First-principles data

HSE06 ΔSCF on r2SCAN geometries gives a Zn atom (with a share of the trapped electrons; neighbours O at 1.93, 2.05 and 2.20 Å; nearest metal Ga at 2.39 Å; 4.01 Å from the defect) at interstitial H (charge -1; as a hydroxyl; nearest metals Ga at 2.4 Å, Zn at 2.5 Å, Zn at 2.6 Å, In at 2.7 Å and In at 2.8 Å) in a-InGaZnO4 cooled at a rate of 3 × 10¹² K/s (remark: not checked against measurements; a learned potential made the glass; metals trap two of the electrons, and in HSE06 such forms are almost never as stable as charge +1; includes a lasting rearrangement of the glass; without the cell's charged background, about 0.2 eV higher per unit of positive charge) a XPS chemical shift ΔEb of the Zn 2p level relative to its mean in the defect-free film of 0.07 eV. DFT-HSE06 gives the Rh interstitial (Rh_i) in monoclinic HfO2 (total spin moment of 1 μB in the +2 charge state and 0 μB in the +1 charge state) (remark: such values missed their lab check) an E_rel (q = +2, from the q = +1 geometry) of 0.91 eV, a dimensionless Huang–Rhys coupling constant S for the defect relaxing in charge state +2 from its charge +1 geometry of 25, an effective phonon energy at charge +2, +2/+1 configuration coordinate of 30 meV, an E_rel (q = +1, from the q = +2 geometry) of 0.98 eV, a dimensionless Huang–Rhys coupling constant S for the defect relaxing in charge state +1 from its charge +2 geometry of 25 and an effective phonon energy at charge +1, +2/+1 configuration coordinate of 32 meV. PBE0-D3(BJ)/SMD//B3LYP-D4 gives the aqueous cleavage of the Si-N bond of Si(OSiH3)2(NH2)-NHSiH3 (a cluster model of silicon oxynitride) by water (3 further explicit waters, in pure water, associative path) (remark: this method missed its lab check; ωB97M-V's Si-N barriers are far below those from measured etch rates) a maximum Gibbs energy rise from the reactants or any minimum to a later transition state at 25 °C of 77.4 kJ/mol and a common logarithm of the transition-state theory (TST) rate per bond per second in pure water at 25 °C of -0.8. ωB97X-D3(BJ) gives the reactant complex of the gas-phase ligand exchange Ni(acac)2 + AlCl3 → Ni(acac)Cl + Al(acac)Cl2 (triplet; acac: acetylacetonate) a Ni–Cl bond length (additional bond between the reactants) of 2.70 Å, a Ni-Cl MBO (additional reactant–reactant bond) of 0.22, a net Hirshfeld charge on the first reactant moiety of 0.14 e and a net spin population (α − β) on the first reactant moiety of 1.94.